{"compound": "corundum (Al2O3)", "system": "C dopant on an Al site (C(Al)), total spin moment of 0 μB in the -1 charge state and 1 μB in the -2 charge state, with a metastable structure in the -1 charge state", "method": "HISS", "remark": "it has rearranged away from the named sites; one charge is never the lowest (negative U); one vibration describes it poorly; other motions may carry the capture; such barriers missed their lab check, and real ones can be far lower", "Marcus capture barrier (electron capture at charge -1) [eV]": 0.02}
{"compound": "O-deficient Ca-doped monoclinic HfO2 (P21/c), 3.12% of cations replaced by Ca, 1.56% of O sites vacant to balance the dopant and 3.12% more vacant and uncompensated", "system": "fully relaxed Hf31CaO61 supercell, one special quasi-random structure", "method": "r2SCAN+rVV10", "remark": "not checked against measurements; only r2SCAN+rVV10 found the lowest electronic state", "calculated band gap (counting any defect levels) [eV]": 0.58}
{"compound": "gas-phase reaction of CuI with H2O giving the oxidative-addition product CuH(OH)I", "method": "PBE0-D3(BJ)//ωB97X-D3(BJ)", "remark": "the same calculation in ωB97M-V missed its lab check on activation energies; part of the path wasn't followed, so the barrier may be higher", "activation enthalpy at 298 K (from separated reactants, triplet path) [kJ/mol]": 269.5}
{"compound": "Ge", "system": "substitutional Bi dopant adjacent to O in an interstitial position (Bi(Ge)–O(i)), net magnetization 1 μB (q = 0), 0 μB (q = -1)", "method": "HISS", "remark": "one charge is never the lowest (negative U); the pair isn't bound at some charges; such values missed their lab check", "relaxation energy (charge 0, from the geometry of charge -1) [eV]": 0.33, "Huang Rhys factor (charge 0, from the geometry of charge -1)": 33, "effective phonon energy (charge 0, along the 0/-1 configuration coordinate) [meV]": 10, "relaxation energy (charge -1, from the geometry of charge 0) [eV]": 0.49, "Huang Rhys factor (charge -1, from the geometry of charge 0)": 30, "effective phonon energy (charge -1, along the 0/-1 configuration coordinate) [meV]": 16}
{"compound": "Ga on Si's site near the interface of Si3N4 on the polar faces of GaN", "system": "5.0 Å into the amorphous Si3N4 from interface 2, the N face, (000-1), of GaN against Si3N4, at a site bonded to 4 N", "method": "TASK", "remark": "one site in one model; the same calculation in HSE06 missed its lab check", "transition level above valence band of GaN (0/-1) [eV]": 1.78}
{"compound": "bare Rh(111)", "system": "band of the rock of CH3 bonded to N (the highest in wavenumber of 3 such; one mode per cell) at the reacting site before the step NMe2* + H* → HNMe2 (earlier: HNMe2 dissociates at a bond to H), 1.0 nm² cell", "method": "rev-vdW-DF2", "remark": "such values missed their lab check in r2SCAN+rVV10", "harmonic wavenumber [cm-1]": 1163}
{"compound": "gaseous Sn(GeH3)Cl3", "system": "name: trichloro(germyl)tin", "method": "binary-encounter-Bethe (BEB) theory on G0W0 levels//ωB97X-D3(BJ)", "remark": "this method missed its lab check", "peak total electron-impact ionization cross section [Å²]": 18.6}
{"compound": "OH-terminated α-cristobalite SiO2(101) bearing 4.9 single Si–OH groups per square nanometer", "system": "N atom (in C10H31N5Ta; bonded to H, 2 C and Ta) of reacted Ta(NMe2)5 (turned into C10H31N5Ta (with H from the slab, on O)), at a coverage of 0.61/nm²", "method": "PBEsol ΔSCF on r2SCAN+rVV10 geometries", "remark": "not checked against measurements; other products may be lower", "core-level N 1s binding-energy shift (relative to N bonded to 2 C and Ta in gaseous Ta(NMe2)5, a mean over 5 such atoms) [eV]": 2.08}
{"compound": "bare AlN (11-20) surface", "system": "neutral Mg atom on Al's site, lateral cell size 1.07 nm²", "method": "rev-vdW-DF2//r2SCAN+rVV10", "remark": "r2SCAN+rVV10 missed its lab check; a state is metallic, and so sensitive to the k-mesh", "segregation energy from the fifth atomic layer to the third atomic layer (negative if favourable) [eV]": -0.15}
{"compound": "SiH3CH3* → SiH2CH3* + H* on Cl-precovered Co/Si-terminated CoSi(100) (8.5 Cl/nm²)", "system": "lateral cell area: 1.17 nm²", "method": "r2SCAN+rVV10//rev-vdW-DF2", "remark": "the same calculation in rev-vdW-DF2 missed its lab check on clean surfaces' barriers; the surface itself rearranges; the energy of spin polarization is rev-vdW-DF2's; the slab's lower magnetic state isn't used", "activation barrier from the adsorbed reactant [eV]": 0.89, "energy of the transition state relative to the gas-phase reactant [eV]": 0.61}
{"compound": "amorphous SiO2 layer between (001)-oriented TiN electrodes with an additional 1.7 oxygen atoms per square nanometre", "system": "O atom (bonded to 2 Si at 1.64 to 1.75 Å and 1 Ti at 2.18 Å; 3.3 Å from the defect's centre; 2.1 Å into the amorphous SiO2 from the electrode's outer plane) at F on O's site (2.0 Å into the amorphous SiO2 from the electrode's outer plane) in a stack", "method": "r2SCAN meta-GGA", "remark": "one small model of the interface", "Bader charge of O (ground state) [e]": -1.67, "gain of electrons on the atom with a core hole (in the bands within about 1 eV of the Fermi level)": 0.00}
{"compound": "ordered Hf0.5Zr0.5O2", "space_group": "Pc", "system": "Si dopant on a Hf site adjacent to a Ta dopant on a Hf site (Si(Hf)–Ta(Hf)), polar orthorhombic phase, Hf and Zr in alternate (001) planes, charge 0, spin 1/2, about C1 symmetry, nucleus: O with 1 Ta at 2.06 Å, 1 Hf at 2.12 Å and 1 Zr at 2.13 Å, 2.06 Å from the atom with the most spin", "method": "PBEsol on HSE06 geometries", "remark": "this charge is never the stable one", "isotropic ¹⁷O hyperfine coupling a [MHz]": 4.00, "axial ¹⁷O hyperfine coupling b (A∥ = a + 2b) [MHz]": -2.16, "quadrupole coupling eQVzz/h of ¹⁷O [MHz]": 1.84, "net spin on the atom (in its Voronoi cell) [electrons]": 0.034}
{"compound": "gas-phase dissociative ionization e⁻ + InCl2(hfac) → InCl(hfac)⁺ + Cl + 2 e⁻", "system": "hfac: hexafluoroacetylacetonato", "method": "r2SCAN-D4//ωB97X-D3(BJ)", "remark": "not checked against measurements", "thermochemical threshold energy at 0 K [eV]": 11.59}
{"compound": "F_O in low-density a-InGaZnO4 (5.24 g/cm³)", "system": "O site originally coordinated by two Zn (1.99, 2.00 Å) and two In (2.05, 2.16 Å), Fermi level at the CBM, relative to ½F2 and ½O2", "method": "HISS", "remark": "a learned potential made the glass; not checked against measurements; one site in one model; includes a lasting rearrangement of the glass", "formation energy (charge +1) [eV]": -0.37}
{"compound": "clean Cu(100) surface", "system": "band of the Cu-O stretch of O bonded to Cu and Mo (one mode per cell) at the reacting site after the step MoO2Cl2 → MoO2Cl* + Cl*, A_cell = 1.0 nm²", "method": "DFT (PBEsol)", "remark": "not checked against measurements; the product may have lower forms", "infrared intensity (per cell, field normal to the surface) [km/mol]": 0.6}
{"compound": "c-BN", "system": "C dopant on a N site adjacent to a B monovacancy (C(N)–V(B)), charge state -1, approximately C_3v symmetry", "method": "r2SCAN meta-GGA", "mean distance from C to 3 B neighbours (for the defect's C) [Å]": 1.549, "net spin moment [μB]": 1}
{"compound": "gaseous Sn(OAc)", "system": "name: (acetato)tin", "method": "binary-encounter-Bethe (BEB) theory on G0W0 levels//ωB97X-D3(BJ)", "remark": "not checked against measurements", "total electron-impact ionization cross section at 50 eV [Å²]": 11.6, "total electron-impact ionization cross section at 70 eV [Å²]": 12.2, "total electron-impact ionization cross section at 100 eV [Å²]": 11.8, "total electron-impact ionization cross section at 200 eV [Å²]": 9.37, "total electron-impact ionization cross section at 500 eV [Å²]": 5.54, "total electron-impact ionization cross section at 1000 eV [Å²]": 3.37}
{"compound": "bare NiSi(010), in the setting Pnma, whose b is the shortest axis", "system": "C atom (bonded to 3 C and Ru) of intact adsorbed Ru(EtCp)2, coverage 0.44 per nm²", "method": "RPBE ΔSCF on r2SCAN+rVV10 geometries", "remark": "not checked against measurements; the thin slab distorts; the surface is metastable, as it has a lower form; partly dissociated, with a bond stretched by over 18%", "core-level C 1s binding-energy shift (relative to C bonded to 3 C and Ru in gaseous Ru(EtCp)2, after adding the adsorbate-free surface's work function) [eV]": -0.61}
{"compound": "polar orthorhombic (Pca21) Hf0.5Zr0.5O2 with Tb on 18.8% of the cation sites and compensating vacancies on 4.69% of the O sites", "system": "stress-free, one quasi-random Hf13Zr13Tb6O61 cell", "method": "r2SCAN+rVV10", "remark": "the polar phase is strongly distorted; a more distorted form of the stress-free polar phase is lower", "density [g/cm³]": 8.141, "effective polar phonon frequency [cm-1]": 266}
{"compound": "C", "space_group": "Fd-3m", "system": "Be on C's site next to O on C's site, in its lowest form at each charge", "method": "HSE06 hybrid DFT", "relaxation volume (charge 0) [Å³]": 4.0, "slope of the formation energy with tensile biaxial strain in the (001) plane (charge 0) [meV/%]": -206, "slope of the formation energy with tensile strain under uniaxial stress along [110] (charge 0, minimum over orientations) [meV/%]": -123, "slope of the formation energy with tensile strain under uniaxial stress along [110] (charge 0, maximum over orientations) [meV/%]": -81}
{"compound": "2H-MoS2", "system": "O dopant on a S site adjacent to a Se dopant on a S site (O(S)–Se(S)), 2H polytype, at the measured lattice, charge 0, C1 symmetry, local vibrational mode: the 2nd highest of 4", "method": "DFT (PBEsol)", "remark": "may lie within the host's longitudinal optical band", "harmonic wavenumber [cm-1]": 489}
{"compound": "F-decorated V_N near the interface between SiO2 and the polar GaN surfaces", "system": "3.9 Å into the GaN from its (0001) gallium-face interface with SiO2 (interface 1)", "method": "TASK", "remark": "one site in one model; the same calculation in HSE06 missed its lab check", "transition level above valence band of GaN (+2/0) [eV]": 2.23}
{"compound": "indium on the silicon site near the Si3N4/silicon(001) interface", "system": "distance from interface 1 into the Si: 3.9 Å", "method": "r2SCAN meta-GGA", "remark": "one site in one model; one charge is only metastable; the same calculation in HSE06 missed its lab check", "transition level above valence band of Si (+1/0) [eV]": -0.02}
{"compound": "dissociation of adsorbed SiH4 into SiH3* and H* on Si-terminated MoSi2(112) (tetragonal phase) bearing 2.4 (CH3)3CN per nm²", "system": "lateral cell area: 1.65 nm²", "method": "r2SCAN+rVV10//rev-vdW-DF2", "remark": "the same calculation in rev-vdW-DF2 missed its lab check on clean surfaces' barriers; the clean surface's cell may differ in width", "energy of the transition state less that on the clean surface, both relative to the gas [eV]": 0.58}
{"compound": "H-terminated Si(110) (one H per surface Si atom)", "system": "reaction Si-H* + InMe3 → Si-InMe2* + CH4 (ligand exchange on a hydrogen-ended surface), lateral cell size 1.25 nm²", "method": "HSE06-D3(BJ)//r2SCAN+rVV10", "remark": "its k-points omit Γ, so the gap may be too wide", "lowest unoccupied level of the slab (after the step, with any gaseous product gone, relative to vacuum) [eV]": -2.96}
{"compound": "amorphous Ga-Zn-O with Ga:Zn = 1:5", "system": "Ga atom (bonded to 4 O; 3.69 Å from the defect) at an O vacancy (charge 0; the missing O was bonded to 4 Zn; nearest metals Zn at 1.5 Å, Zn at 1.8 Å, Zn at 1.9 Å, Zn at 2.5 Å and Zn at 3.3 Å)", "method": "LAK on r2SCAN geometries", "remark": "such values missed their lab check; a learned potential made the glass", "quadrupole coupling C_Q of ⁷¹Ga [MHz]": 12.5}
{"compound": "reaction HfF4(g) + SiHCl3(g) → Hf(SiCl3)F3(g) + HF(g)", "method": "ωB97X-D3(BJ)", "remark": "an atom bridges the metal and another atom in the product", "Hf-Si distance (new bond in the first product) [Å]": 2.67, "Hf-Si Mayer bond order (new bond in the first product)": 0.72, "Hirshfeld charge on the Hf in the first product [e]": 0.81}
{"compound": "gaseous InBr3(CO)", "system": "name: tribromo(carbonyl)indium", "method": "G0W0@ωB97X-D3(BJ)//ωB97X-D3(BJ)", "binding energy of occupied level 1 (counted from the highest, with levels of like energy grouped) [eV]": 10.7}
{"compound": "surface reaction MoBr4(ads) + SiH3(ads) → MoBr3(ads) + SiH3Br(ads) on Si-terminated Mo5Si3(110)", "method": "harmonic transition-state theory on optB88-vdW//rev-vdW-DF2", "remark": "the same calculation in rev-vdW-DF2 missed its lab check on barriers; close to its periodic image, so may depend on the cell's size", "log10 of the forward rate constant in s⁻¹ (200 °C, per site at unit coverages)": -0.5, "log10 of the forward rate constant in s⁻¹ (300 °C, per site at unit coverages)": 1.8, "log10 of the forward rate constant in s⁻¹ (400 °C, per site at unit coverages)": 3.4, "log10 of the backward rate constant in s⁻¹ (300 °C, per site at unit coverages)": -6.7}
{"compound": "RuO2", "space_group": "P42/mnm", "system": "N bound to the Ru vacancy, N coordinated by 1 O, one O_Ru antisite, vacancy formation included, N from NH3 releasing H2, removed Ru referenced to elemental Ru", "method": "r2SCAN meta-GGA", "remark": "not checked against measurements; run without spin, though r2SCAN would give the crystal moments", "solution energy (without zero-point energy) [eV]": 5.99, "solution energy (with zero-point energy) [eV]": 5.61}
{"compound": "bare m-ZrO2(-111) surface", "system": "W atom (bonded to 6 F, and to O of the surface) of intact adsorbed WF6, at a coverage of 0.75/nm²", "method": "PBEsol ΔSCF on r2SCAN+rVV10 geometries", "remark": "its lab check passed, but had no case like this; its calibration, in a metal, may not carry over; at best metastable, as a reacted form is lower; less sure, as electrons probably drifted into a level that the hole pulls down; functionals disagree widely; less sure for a transition metal in a compound", "core-level W 4f7/2 binding energy (from the vacuum level of the adsorbate-free surface, calibrated to one measured line) [eV]": 42.07}
{"compound": "amorphous In-Zn-O with In:Zn = 1:2", "system": "In atom (bonded to 5 O; 3.98 Å from the defect) at an O vacancy holding one H (charge +1; as H on metal; the missing O was bonded to 2 In and 2 Zn; nearest metals Zn at 1.9 Å, In at 2.0 Å, Zn at 2.3 Å, In at 2.4 Å and Zn at 3.3 Å)", "method": "LAK on r2SCAN geometries", "remark": "such values missed their lab check, which had only other elements; a learned potential made the glass", "quadrupole coupling C_Q of ¹¹⁵In [MHz]": 248}